an O vacancy with added H and F near the interface of amorphous Al2O3 on amorphous SiO2 (at a depth of 1.2 Å in amorphous Al2O3 from interface 1) was studied in HISS (remark: one site in one model; includes a wider rearrangement of the stack; the same calculation in HSE06 missed its lab check), where its +2/0 CTL referenced to the VBM of amorphous Al2O3 equals 3.34 eV.